Compound; System; Method; d(Hf-N) for the reacting bond of reactant 1 [angstrom]; Hf-N Mayer BO (reacting bond, reactant 1); Hf Hirshfeld charge (first reactant) [e]; Internuclear distance of the reacting H–N bond in the second reactant [angstrom]; Second-reactant Mayer bond order for the H–N bond that undergoes reaction
gas-phase reaction Hf(N(CH3)2)3Cp + Si(NH2)4 → Hf(NHSi(NH2)3)(N(CH3)2)2Cp + HN(CH3)2; "second reactant: a molecular model of an amino group; surface modeled: silicon nitride"; ωB97X-D3(BJ); 2.05; 1.04; 0.63; 1.01; 0.95